Calculated properties

orthorhombic Pb3SnTi2O9 (No. 65)
functional: LDA
remark: doubtful
harmonic mean of the directional hole effective masses: 0.471 m₀

h-BN (P63/mmc), -3% biaxial strain in the (0001) plane
functional: rev-vdW-DF2
strain energy E_s: 58.97 meV atom⁻¹
average in-plane stress (σ_xx + σ_yy)/2 (tensile > 0): -37.51 GPa

rhombohedral GaAlO3 (No. 148), (0001) in-plane biaxial strain of -0.75%
functional: PBE
a-axis length: 4.895 angstrom
c-axis length: 13.47 angstrom
mass density: 5.158 g cm⁻³
⟨d_NN⟩: 1.891 angstrom
minimum first-shell coordination distance d_min of O: 1.881 angstrom
first-shell O bond distance (max.): 2.125 angstrom

rhombohedral TaMo (No. 166), (0001) in-plane biaxial strain of +4.5%
functional: EAM (force field)
volume per atom: 17.6 Å^3/atom